Relaxed structures from a DFT study of chd adsorbed on Rh(111) precovered with 3.0 PF3 per nm²

They can include metastable forms and reference structures, such as a clean host or a free molecule. Learned potentials proposed many of the starting structures, and made any amorphous part.

A slab (C6F9H8P3Rh64), relaxed in rev-vdW-DF2 with the first 32 atoms held:
90
Lattice="10.7803 0 0 -5.3901 9.336 0 0 0 25" pbc="T T F"
Rh 0 1.556 6
Rh 2.695 1.556 6
Rh 5.39 1.556 6
Rh 8.085 1.556 6
Rh -1.347 3.89 6
Rh 1.347 3.89 6
Rh 4.043 3.89 6
Rh 6.738 3.89 6
Rh -2.695 6.224 6
Rh 0 6.224 6
Rh 2.695 6.224 6
Rh 5.39 6.224 6
Rh -4.043 8.558 6
Rh -1.348 8.558 6
Rh 1.348 8.558 6
Rh 4.043 8.558 6
Rh 1.347 0.778 8.2
Rh 4.043 0.778 8.2
Rh 6.738 0.778 8.2
Rh 9.433 0.778 8.2
Rh 0 3.112 8.2
Rh 2.695 3.112 8.2
Rh 5.39 3.112 8.2
Rh 8.085 3.112 8.2
Rh -1.347 5.446 8.2
Rh 1.347 5.446 8.2
Rh 4.043 5.446 8.2
Rh 6.738 5.446 8.2
Rh -2.695 7.78 8.2
Rh 0 7.78 8.2
Rh 2.695 7.78 8.2
Rh 5.39 7.78 8.2
Rh 0 0.016 10.359
Rh 2.693 0.002 10.377
Rh 5.39 0.001 10.359
Rh 8.082 0.002 10.366
Rh -1.342 2.341 10.373
Rh 1.345 2.344 10.391
Rh 4.032 2.334 10.374
Rh 6.729 2.339 10.354
Rh -2.678 4.659 10.384
Rh -0.006 4.668 10.392
Rh 2.672 4.668 10.369
Rh 5.382 4.676 10.381
Rh -1.344 6.997 10.374
Rh 1.344 7.009 10.381
Rh 4.035 7.001 10.369
Rh 6.738 6.994 10.389
Rh -0.022 1.542 12.513
Rh 5.369 1.579 12.514
Rh 4.028 3.894 12.516
Rh 6.71 3.878 12.513
Rh -2.702 6.236 12.533
Rh 2.694 6.235 12.505
Rh -1.344 8.546 12.517
Rh -4.056 8.569 12.517
Rh 4.064 8.563 12.527
Rh 8.065 1.556 12.575
Rh 1.326 3.925 12.617
Rh 0.023 6.258 12.615
Rh 2.693 1.547 12.709
Rh -1.403 3.881 12.703
Rh 5.376 6.226 12.715
Rh 1.351 8.584 12.657
P 7.376 0.344 14.538
H -2.554 6.173 14.544
C 0.712 4.358 14.623
C 0.497 5.822 14.647
C -0.495 3.542 14.71
P 2.875 1.398 14.826
C -1.791 4.128 14.826
P 5.201 6.238 14.836
H -0.385 2.477 14.943
H 1.422 6.368 14.872
H 8.173 3.455 15.102
H 1.603 3.986 15.146
F 8.791 0.439 15.305
F 6.636 1.552 15.306
C -1.951 5.555 15.285
F 3.68 0.22 15.513
H -0.764 7.361 15.515
F 3.537 2.581 15.647
C -0.635 6.273 15.556
F 3.797 6.372 15.557
F 1.436 8.6 15.615
F 1.568 1.26 15.715
F 5.709 4.981 15.659
F 5.956 7.343 15.682
H -2.6 5.572 16.178
H -0.315 6.037 16.592

A slab (C6F9H8P3Rh64), relaxed in rev-vdW-DF2 with the first 32 atoms held:
90
Lattice="10.7803 0 0 -5.3901 9.336 0 0 0 25" pbc="T T F"
Rh 0 1.556 6
Rh 2.695 1.556 6
Rh 5.39 1.556 6
Rh 8.085 1.556 6
Rh -1.347 3.89 6
Rh 1.347 3.89 6
Rh 4.043 3.89 6
Rh 6.738 3.89 6
Rh -2.695 6.224 6
Rh 0 6.224 6
Rh 2.695 6.224 6
Rh 5.39 6.224 6
Rh -4.043 8.558 6
Rh -1.348 8.558 6
Rh 1.348 8.558 6
Rh 4.043 8.558 6
Rh 1.347 0.778 8.2
Rh 4.043 0.778 8.2
Rh 6.738 0.778 8.2
Rh 9.433 0.778 8.2
Rh 0 3.112 8.2
Rh 2.695 3.112 8.2
Rh 5.39 3.112 8.2
Rh 8.085 3.112 8.2
Rh -1.347 5.446 8.2
Rh 1.347 5.446 8.2
Rh 4.043 5.446 8.2
Rh 6.738 5.446 8.2
Rh -2.695 7.78 8.2
Rh 0 7.78 8.2
Rh 2.695 7.78 8.2
Rh 5.39 7.78 8.2
Rh 6.733 7.006 10.345
Rh 2.698 0.007 10.38
Rh 5.376 0.004 10.407
Rh 8.078 0.007 10.392
Rh 10.776 0.003 10.373
Rh 1.352 2.34 10.379
Rh 4.045 2.337 10.376
Rh 6.718 2.34 10.4
Rh 9.426 2.333 10.357
Rh 0.002 4.676 10.367
Rh 2.696 4.662 10.398
Rh 5.375 4.664 10.369
Rh 8.075 4.666 10.367
Rh -1.34 7.007 10.359
Rh 1.35 7.007 10.355
Rh 4.038 7.003 10.376
Rh -0.006 1.562 12.513
Rh 2.669 1.556 12.517
Rh 8.081 1.555 12.54
Rh -1.345 3.899 12.497
Rh -2.698 6.233 12.482
Rh 0.007 6.233 12.526
Rh 2.684 6.241 12.523
Rh 5.393 6.24 12.506
Rh -4.046 8.562 12.525
Rh 1.337 8.56 12.529
Rh 5.354 1.568 12.649
Rh 4.075 3.893 12.607
Rh 1.333 3.899 12.706
Rh 6.792 3.924 12.67
Rh -1.358 8.542 12.731
Rh 4.048 8.555 12.714
H 8.028 1.748 14.535
C 4.771 3.581 14.619
C 4.97 2.117 14.686
C 5.986 4.381 14.665
C 7.277 3.785 14.779
P 1.11 3.919 14.82
P -1.597 8.07 14.8
P 4.172 8.536 14.836
H 5.89 5.454 14.869
H 4.034 1.614 14.954
H 8.106 4.459 15.007
H 3.909 4.012 15.144
C 7.437 2.376 15.277
F -2.401 6.794 15.323
F -0.313 3.94 15.526
F 10.158 0.449 15.61
H 6.249 0.592 15.577
C 6.118 1.681 15.588
F 5.012 7.434 15.612
F 1.716 2.732 15.681
F 1.745 5.103 15.665
F -0.313 7.825 15.699
F 2.851 8.391 15.7
F -2.32 9.098 15.772
H 8.111 2.374 16.153
H 5.821 1.948 16.625

A slab (C6F9H8P3Rh64), relaxed in rev-vdW-DF2 with the first 32 atoms held:
90
Lattice="10.7803 0 0 -5.3901 9.336 0 0 0 25" pbc="T T F"
Rh 0 1.556 6
Rh 2.695 1.556 6
Rh 5.39 1.556 6
Rh 8.085 1.556 6
Rh -1.347 3.89 6
Rh 1.347 3.89 6
Rh 4.043 3.89 6
Rh 6.738 3.89 6
Rh -2.695 6.224 6
Rh 0 6.224 6
Rh 2.695 6.224 6
Rh 5.39 6.224 6
Rh -4.043 8.558 6
Rh -1.348 8.558 6
Rh 1.348 8.558 6
Rh 4.043 8.558 6
Rh 1.347 0.778 8.2
Rh 4.043 0.778 8.2
Rh 6.738 0.778 8.2
Rh 9.433 0.778 8.2
Rh 0 3.112 8.2
Rh 2.695 3.112 8.2
Rh 5.39 3.112 8.2
Rh 8.085 3.112 8.2
Rh -1.347 5.446 8.2
Rh 1.347 5.446 8.2
Rh 4.043 5.446 8.2
Rh 6.738 5.446 8.2
Rh -2.695 7.78 8.2
Rh 0 7.78 8.2
Rh 2.695 7.78 8.2
Rh 5.39 7.78 8.2
Rh 1.347 7.001 10.35
Rh 4.038 7 10.346
Rh 0.003 0.009 10.368
Rh 2.683 0.009 10.393
Rh 5.367 0.016 10.362
Rh 8.082 0.015 10.362
Rh 1.345 2.331 10.376
Rh 4.033 2.349 10.402
Rh 6.735 2.332 10.374
Rh 9.433 2.327 10.391
Rh -2.686 4.675 10.379
Rh 0 4.662 10.382
Rh 2.691 4.657 10.378
Rh 5.393 4.664 10.374
Rh -4.039 7.016 10.376
Rh -1.353 7.019 10.372
Rh -0.017 1.54 12.512
Rh 5.392 1.563 12.516
Rh 6.755 3.9 12.518
Rh -2.709 6.232 12.524
Rh 5.366 6.233 12.501
Rh -0.005 6.274 12.524
Rh 2.68 6.253 12.501
Rh 1.338 8.543 12.5
Rh 4.016 8.546 12.507
Rh 2.689 1.534 12.611
Rh -1.345 3.906 12.642
Rh 1.332 3.907 12.624
Rh -1.323 8.582 12.626
Rh 8.067 1.55 12.724
Rh 4.045 3.908 12.724
Rh -4.099 8.527 12.692
P -0.078 4.157 14.523
H -2.708 6.309 14.511
C 2.697 0.723 14.617
C 1.4 0.07 14.702
C -1.517 9.169 14.67
P 7.874 1.276 14.831
P 4.268 4.391 14.799
C -4.113 7.988 14.803
H 4.792 0.38 14.921
H 0.534 0.693 14.941
H 2.765 1.706 15.095
H 5.676 7.603 15.063
F 0.607 5.426 15.242
C -2.951 7.14 15.252
F 0.611 3.032 15.444
F 5.682 4.814 15.391
F 1.815 9.29 15.413
F -1.369 4.248 15.515
F 3.444 5.569 15.465
H -0.798 7.306 15.528
C -1.691 7.944 15.557
F 7.042 2.295 15.706
F 9.162 1.224 15.751
F 3.954 3.304 15.912
H -3.257 6.539 16.125
H -1.771 8.321 16.598

A slab (C6F9H8P3Rh64), relaxed in rev-vdW-DF2 with the first 32 atoms held:
90
Lattice="10.7803 0 0 -5.3901 9.336 0 0 0 25" pbc="T T F"
Rh 0 1.556 6
Rh 2.695 1.556 6
Rh 5.39 1.556 6
Rh 8.085 1.556 6
Rh -1.347 3.89 6
Rh 1.347 3.89 6
Rh 4.043 3.89 6
Rh 6.738 3.89 6
Rh -2.695 6.224 6
Rh 0 6.224 6
Rh 2.695 6.224 6
Rh 5.39 6.224 6
Rh -4.043 8.558 6
Rh -1.348 8.558 6
Rh 1.348 8.558 6
Rh 4.043 8.558 6
Rh 1.347 0.778 8.2
Rh 4.043 0.778 8.2
Rh 6.738 0.778 8.2
Rh 9.433 0.778 8.2
Rh 0 3.112 8.2
Rh 2.695 3.112 8.2
Rh 5.39 3.112 8.2
Rh 8.085 3.112 8.2
Rh -1.347 5.446 8.2
Rh 1.347 5.446 8.2
Rh 4.043 5.446 8.2
Rh 6.738 5.446 8.2
Rh -2.695 7.78 8.2
Rh 0 7.78 8.2
Rh 2.695 7.78 8.2
Rh 5.39 7.78 8.2
Rh 6.728 2.335 10.341
Rh 0.002 0.007 10.377
Rh -1.347 2.337 10.359
Rh 1.346 2.349 10.365
Rh 4.033 2.339 10.376
Rh -2.686 4.669 10.377
Rh -0.002 4.677 10.395
Rh 2.683 4.668 10.398
Rh 5.383 4.675 10.368
Rh -4.032 7.006 10.385
Rh -1.333 6.994 10.379
Rh 1.341 7.011 10.408
Rh 4.03 6.997 10.351
Rh -2.7 9.334 10.391
Rh -0.006 9.334 10.378
Rh 2.694 9.332 10.361
Rh -0.021 1.554 12.505
Rh 2.686 1.557 12.524
Rh 5.378 1.561 12.523
Rh 8.068 1.565 12.482
Rh 6.719 3.889 12.499
Rh -2.706 6.228 12.531
Rh 2.713 6.243 12.52
Rh 5.376 6.234 12.516
Rh -1.347 8.562 12.528
Rh 4.04 8.555 12.524
Rh 1.31 3.89 12.615
Rh -1.413 3.869 12.67
Rh 4.045 3.89 12.704
Rh 0.02 6.23 12.654
Rh -4.056 8.569 12.718
Rh 1.353 8.583 12.734
H -2.61 6.06 14.543
C 0.628 4.204 14.619
C -0.592 3.409 14.664
C 0.436 5.67 14.68
P 4.272 3.865 14.819
C -1.879 4.016 14.781
P -4.182 8.583 14.84
P 1.537 9.088 14.802
H -0.502 2.337 14.871
H 1.375 6.17 14.939
H 8.069 3.347 15.012
H 1.48 3.773 15.16
F 7.763 1.01 15.32
C -2.028 5.426 15.284
F 5.699 3.848 15.517
F 0.376 0.351 15.622
C -0.703 6.109 15.595
H -0.826 7.199 15.594
F 5.997 7.334 15.611
F 5.634 0.048 15.671
F 3.644 2.68 15.666
F 3.67 5.051 15.684
F -2.859 8.717 15.702
F 2.209 8.056 15.805
H -2.7 5.429 16.161
H -0.399 5.829 16.626

A slab (C6F9H8P3Rh64), relaxed in rev-vdW-DF2 with the first 32 atoms held:
90
Lattice="10.7803 0 0 -5.3901 9.336 0 0 0 25" pbc="T T F"
Rh 0 1.556 6
Rh 2.695 1.556 6
Rh 5.39 1.556 6
Rh 8.085 1.556 6
Rh -1.347 3.89 6
Rh 1.347 3.89 6
Rh 4.043 3.89 6
Rh 6.738 3.89 6
Rh -2.695 6.224 6
Rh 0 6.224 6
Rh 2.695 6.224 6
Rh 5.39 6.224 6
Rh -4.043 8.558 6
Rh -1.348 8.558 6
Rh 1.348 8.558 6
Rh 4.043 8.558 6
Rh 1.347 0.778 8.2
Rh 4.043 0.778 8.2
Rh 6.738 0.778 8.2
Rh 9.433 0.778 8.2
Rh 0 3.112 8.2
Rh 2.695 3.112 8.2
Rh 5.39 3.112 8.2
Rh 8.085 3.112 8.2
Rh -1.347 5.446 8.2
Rh 1.347 5.446 8.2
Rh 4.043 5.446 8.2
Rh 6.738 5.446 8.2
Rh -2.695 7.78 8.2
Rh 0 7.78 8.2
Rh 2.695 7.78 8.2
Rh 5.39 7.78 8.2
Rh 2.695 0.005 10.358
Rh 5.392 0.003 10.377
Rh 8.079 0.005 10.366
Rh 1.34 2.339 10.367
Rh 4.035 2.325 10.401
Rh 6.729 2.321 10.399
Rh 9.418 2.341 10.369
Rh -0.003 4.675 10.354
Rh 2.689 4.67 10.367
Rh 5.386 4.657 10.362
Rh 8.075 4.676 10.386
Rh -4.044 7.005 10.375
Rh -1.347 7.012 10.377
Rh 1.35 7.017 10.399
Rh 4.033 7.002 10.375
Rh 5.387 9.334 10.356
Rh -1.348 3.89 12.514
Rh 1.314 3.929 12.521
Rh 4.028 3.902 12.507
Rh 6.74 3.901 12.533
Rh -0.008 6.233 12.523
Rh 5.384 6.231 12.518
Rh -4.059 8.553 12.517
Rh -1.365 8.575 12.512
Rh 4.051 8.556 12.508
Rh 8.12 1.532 12.612
Rh -0.016 1.566 12.593
Rh 2.642 1.574 12.646
Rh 1.331 8.603 12.612
Rh 5.345 1.598 12.691
Rh -2.692 6.24 12.714
Rh 2.697 6.223 12.707
P 1.362 1.499 14.533
H 6.802 3.806 14.498
C 6.794 0.063 14.625
C 5.503 0.726 14.713
C 7.98 0.944 14.66
C 5.396 2.144 14.803
P 2.813 6.018 14.823
P -2.684 6.394 14.837
H 8.9 0.394 14.899
H 4.627 0.122 14.96
H 4.416 2.536 15.072
H 1.464 8.427 15.132
C 6.565 2.98 15.246
F 0.485 0.396 15.319
F 0.824 2.797 15.312
C 7.832 2.181 15.534
H 8.726 2.816 15.467
F 3.486 4.757 15.513
F 2.581 1.294 15.592
F 6.731 6.341 15.638
F -2.079 7.655 15.58
F -1.918 5.301 15.694
F 1.482 6.012 15.683
F 3.581 7.116 15.67
H 6.258 3.576 16.125
H 7.782 1.823 16.584

A slab (F9P3Rh64), relaxed in rev-vdW-DF2 with the first 32 atoms held:
76
Lattice="10.7803 0 0 -5.3901 9.336 0 0 0 25" pbc="T T F"
Rh 0 1.556 6
Rh 2.695 1.556 6
Rh 5.39 1.556 6
Rh 8.085 1.556 6
Rh -1.347 3.89 6
Rh 1.347 3.89 6
Rh 4.043 3.89 6
Rh 6.738 3.89 6
Rh -2.695 6.224 6
Rh 0 6.224 6
Rh 2.695 6.224 6
Rh 5.39 6.224 6
Rh -4.043 8.558 6
Rh -1.348 8.558 6
Rh 1.348 8.558 6
Rh 4.043 8.558 6
Rh 1.347 0.778 8.2
Rh 4.043 0.778 8.2
Rh 6.738 0.778 8.2
Rh 9.433 0.778 8.2
Rh 0 3.112 8.2
Rh 2.695 3.112 8.2
Rh 5.39 3.112 8.2
Rh 8.085 3.112 8.2
Rh -1.347 5.446 8.2
Rh 1.347 5.446 8.2
Rh 4.043 5.446 8.2
Rh 6.738 5.446 8.2
Rh -2.695 7.78 8.2
Rh 0 7.78 8.2
Rh 2.695 7.78 8.2
Rh 5.39 7.78 8.2
Rh 2.689 0.003 10.381
Rh 5.383 0.003 10.382
Rh 1.348 2.334 10.361
Rh 4.039 2.338 10.381
Rh 6.729 2.334 10.36
Rh 9.428 2.326 10.362
Rh 0.004 4.677 10.362
Rh 2.695 4.673 10.38
Rh 5.376 4.673 10.379
Rh 8.069 4.677 10.363
Rh -1.353 7.01 10.36
Rh 1.349 7.012 10.379
Rh 4.038 7.005 10.359
Rh 6.728 7.012 10.379
Rh 2.687 9.331 10.378
Rh 5.386 9.332 10.38
Rh -0.021 1.58 12.525
Rh 2.677 1.564 12.524
Rh 5.385 1.566 12.527
Rh 8.082 1.577 12.526
Rh -1.355 3.895 12.521
Rh 1.317 3.896 12.528
Rh 6.75 3.894 12.525
Rh -2.693 6.212 12.527
Rh -0.02 6.216 12.524
Rh 2.685 6.232 12.528
Rh 5.379 6.229 12.525
Rh -1.355 8.558 12.527
Rh 4.035 8.563 12.528
Rh 4.034 3.894 12.706
Rh -4.049 8.561 12.706
Rh 1.34 8.564 12.704
P 4.022 3.897 14.843
P -4.056 8.565 14.843
P 1.332 8.573 14.842
F 0.635 0.409 15.621
F 6.006 0.411 15.616
F 3.345 2.701 15.619
F 5.389 3.913 15.628
F 3.318 5.078 15.618
F 0.675 7.372 15.623
F 6.049 7.369 15.62
F -2.685 8.579 15.624
F 2.703 8.611 15.621
